First-principles data

| Formula | Space group | Case | Theory | Remark | Result |
|---|---|---|---|---|---|
| Ni-Au-Ga compound Ni2AuGa | P4/mmm | - | OFR2 | doubtful: the average over energy may be far from the value at the Fermi level itself, and can even change the other way | density of states within about 0.2 eV of the Fermi level 0.514 states/eV per atom; mean Fermi velocity 2.006 10⁵ m/s |
| molybdenum platinum oxide MoPtO4 | I41md | fixed MnPtO4 cell | TASK | - | density of states within about 0.4 eV of the Fermi level 0.486 states/eV per atom |